Calculated properties

MgCdSe2 (No. 160), CB electrons / HSE06 + spin-orbit coupling / S at carrier concentration 1e+18 cm⁻³ and T = 300 K -261 uV/K / S at carrier concentration 1e+19 cm⁻³ and T = 300 K -98 uV/K / S at carrier concentration 1e+20 cm⁻³ and T = 300 K -26 uV/K
W3MoSe8 (No. 187), T = 600 K / r2SCAN+rVV10 / lattice thermal conductivity 18 W m-1 K-1 / κ_lat without phonon-isotope scattering 18 W m-1 K-1 / lattice thermal conductivity κL for 100 nm grains 10 W m-1 K-1 / lattice thermal diffusivity 9.0 mm²/s / isochoric volumetric heat capacity 1.96 MJ/(m³ K) / anharmonic linewidth/frequency (heat-capacity-weighted, %) 0.52
Sc2AlVO6 (R3) / r2SCAN+U / specific heat at constant volume at 298 K 0.694 J g⁻¹ K⁻¹
SrCaSn2O6 (No. 31), T = 600 K / DFT (r2SCAN) / phonon frequency at 50% of cumulative κ_lat (grain size 100 nm) 71 cm-1 / phonon frequency at 90% of cumulative κ_lat (grain size 100 nm) 458 cm-1
Ba3MgTaNbO9 (P3m1) / DFT (r2SCAN) / frequency ω of the strongest infrared-active mode 205 cm-1 / integrated intensity of the strongest infrared absorption band 6156 km/mol / total IR intensity 16986 km/mol / largest ωLO among the polar modes 803 cm-1
Y3InO6 (No. 148), T = 600 K / DFT (r2SCAN) / lattice thermal conductivity 5.9 W m-1 K-1 / κ_lat without phonon-isotope scattering 5.9 W m-1 K-1 / lattice thermal conductivity κL for 100 nm grains 4.0 W m-1 K-1 / lattice thermal diffusivity 2.2 mm²/s / isochoric volumetric heat capacity 2.70 MJ/(m³ K) / anharmonic linewidth/frequency (heat-capacity-weighted, %) 3.4
Mg4CdS5 (No. 156) / DFT (r2SCAN) / Raman shift of the strongest line 63 cm-1 / percent of the area under the Raman spectrum due to the strongest band 34 / scattering efficiency of the strongest Raman line 38 ×10⁻⁹ per cm per sr / Raman scattering efficiency integrated over the whole spectrum 110 ×10⁻⁹ per cm per sr / directionally averaged high-frequency permittivity 4.05
calcite-type AlBO3 (R-3c) / DFT (r2SCAN) / bandgap temperature coefficient dE_g/dT at 300 K -0.48 meV/K / zero-point motion correction to the bandgap -779 meV / total bandgap shift (zero-point + thermal) at 300 K -834 meV / change in band gap from 0 to 300 K -55 meV / directionally averaged high-frequency permittivity 3.00
Zn2GeSiAs4 (No. 82), hole-type charge carriers / HSE06 + spin-orbit coupling / S at carrier concentration 1e+18 cm⁻³ and T = 600 K 552 uV/K / S at carrier concentration 1e+19 cm⁻³ and T = 600 K 358 uV/K / S at carrier concentration 1e+20 cm⁻³ and T = 600 K 185 uV/K / S at carrier concentration 1e+21 cm⁻³ and T = 600 K 76 uV/K
Ba3Ti3O6(BO3)2 (No. 189), hole-type charge carriers / HSE06 + spin-orbit coupling (remark: The holes are so heavy that they may hop rather than move in bands, which the calculation assumes) / maximum S²σ/τ at 300 K 15 ×10¹⁰ W/(m K² s) / maximum S²σ/τ at 600 K 26 ×10¹⁰ W/(m K² s) / maximum S²σ/τ at 900 K 32 ×10¹⁰ W/(m K² s)
Ba2S3 (No. 109) / r2SCAN+rVV10 / thermal expansion coefficient along the a axis at 300 K 27.0 ppm/K / axial thermal expansivity (1/b)(db/dT) at 300 K 27.0 ppm/K / linear thermal expansion coefficient along the c axis at 300 K 7.6 ppm/K
barium pyrovanadate (No. 2) / DFT (r2SCAN) / ε∞ 3.41 / ε_ion 6.76 / refractive index 1.85 / birefringence δ 0.055 / below-gap reflectance 0.088 / electronic contribution to the polarizability 19.2 Å³ per formula unit
GeSiO4 (No. 152) / hybrid DFT (HSE06) / ε∞ 2.56 / refractive index 1.60 / birefringence δ 0.018 / below-gap reflectance 0.053 / electronic contribution to the polarizability 6.39 Å³ per formula unit
Eu2GeSe4 (P21) / PBEsol+U / elastic stiffness C44 18.4 GPa / elastic stiffness C55 21.9 GPa / elastic stiffness C66 15.6 GPa / elastic stiffness C15 -7.8 GPa / elastic stiffness C25 1.8 GPa / elastic stiffness C35 4.4 GPa
K3SiF7 (No. 127), hole-type charge carriers / r2SCAN + spin-orbit coupling (remark: The holes are so heavy that they may hop rather than move in bands, which the calculation assumes) / S at carrier concentration 1e+18 cm⁻³ and T = 900 K 897 uV/K / S at carrier concentration 1e+19 cm⁻³ and T = 900 K 698 uV/K / S at carrier concentration 1e+20 cm⁻³ and T = 900 K 500 uV/K / S at carrier concentration 1e+21 cm⁻³ and T = 900 K 300 uV/K
Ga2TeSe2 (No. 9) / r2SCAN+rVV10 / phonon contribution to the Helmholtz free energy (T = 50 K) 26 meV/atom / phonon contribution to the Helmholtz free energy (T = 100 K) 21 meV/atom / phonon contribution to the Helmholtz free energy (T = 200 K) -3 meV/atom / phonon contribution to the Helmholtz free energy (T = 298 K) -38 meV/atom / phonon contribution to the Helmholtz free energy (T = 600 K) -188 meV/atom / phonon contribution to the Helmholtz free energy (T = 1000 K) -446 meV/atom
Cs2HgSe2 (Pbam), at 300 K / r2SCAN+rVV10 / median MFP of heat-carrying phonons 8.9 nm / thermal-conductivity-weighted median phonon group velocity 1.0 km s⁻¹ / median lifetime of heat-carrying phonons 8.5 ps
CuCrF6 (No. 148) / hybrid DFT (HSE06) / ε∞ 4.88 / refractive index 2.21 / birefringence δ 0.140 / below-gap reflectance 0.142 / electronic contribution to the polarizability 11.9 Å³ per formula unit
KLiZnO2 (No. 12) / DFT (r2SCAN) / specific heat at constant volume at 298 K 0.706 J g⁻¹ K⁻¹
Li6O(PO4)Br (F-43m) / DFT (r2SCAN) / NLO coefficient d_powder 0.12 pm/V / maximum SHG coefficient d for parallel pump and harmonic polarizations 0.16 pm/V / refractive index 1.653 / Miller's rule coefficient Δ 0.022 pm/V
BaAgBiSe3 (No. 11), T = 300 K / r2SCAN+rVV10 / 100 × F_cubic/F_harmonic at classical thermal displacements 24 / percentage share of four-phonon interactions in the scattering of heat-conducting phonons 10 / percentage of κ_lat carried by phonon coherences 19
nickelaustinite CaNi(AsO4)(OH) / r2SCAN+U / r.m.s. amplitude of vibration of calcium parallel to the a axis at 298 K 0.093 Å / rms displacement of Ca along the b axis at 298 K 0.092 Å / square root of the c-axis mean-square displacement (MSD) of Ca at 298 K 0.075 Å / r.m.s. amplitude of vibration of nickel parallel to the a axis at 298 K 0.067 Å / rms displacement of Ni along the b axis at 298 K 0.077 Å / square root of the c-axis mean-square displacement (MSD) of Ni at 298 K 0.074 Å
MgAlO(PO4) (No. 14), hole-type charge carriers / r2SCAN + spin-orbit coupling (remark: The holes are so heavy that they may hop rather than move in bands, which the calculation assumes) / S at carrier concentration 1e+18 cm⁻³ and T = 600 K 808 uV/K / S at carrier concentration 1e+19 cm⁻³ and T = 600 K 610 uV/K / S at carrier concentration 1e+20 cm⁻³ and T = 600 K 412 uV/K / S at carrier concentration 1e+21 cm⁻³ and T = 600 K 218 uV/K
Gd(SeO3)Cl (No. 62) / DFT (r2SCAN) / average on-site force constant of Gd 203 N/m / average on-site force constant of Se 544 N/m / average on-site force constant of Cl 52 N/m / average on-site force constant of O 229 N/m